First-principles data

Calculations on TiIr7 in Fm-3m, No. 225 with r2SCAN+rVV10 yield a volume per atom of 14.2 Å³ per atom.
With r2SCAN, we obtain for B2 IrAl a volume per atom of 13.4 Å³ per atom.
With r2SCAN, we obtain for Pb6SnS7 in R-3m, No. 166 a volume per atom of 26.4 Å³ per atom.
With HSE06, we obtain for Mg2TiZn6 in P6/mmm, No. 191 a volume per atom of 16.3 Å³ per atom.
With PET-OMat-S (machine-learned potential), we obtain for AuIn3As2Te2 in P-4m2, No. 115 a volume per atom of 32.0 Å³ per atom.
Calculations on Ti3NbN2 in Imm2, No. 44 with r2SCAN yield a volume per atom of 12.9 Å³ per atom.
With HSE06, we obtain for TaOsFeZn in Imm2, No. 44 (remark: doubtful) a volume per atom of 14.8 Å³ per atom.
With MACE-MPA-0 (machine-learned potential), we obtain for BaLaAuTe3 in Cmcm, No. 63 a volume per atom of 34.6 Å³ per atom.
With r2SCAN+rVV10, we obtain for ScTlSnBr6 in P312, No. 149 a volume per atom of 34.8 Å³ per atom.
Calculations on Cd5S3SeTe in Imm2 with PBEsol yield a volume per atom of 27.1 Å³ per atom.
With PET-OMAD-S (machine-learned potential), we obtain for Hf3ZrH8 in I4/mmm, No. 139 a volume per atom of 8.6 Å³ per atom.
Calculations on MgTlO6Br in P312 with revTPSS yield a volume per atom of 11.8 Å³ per atom.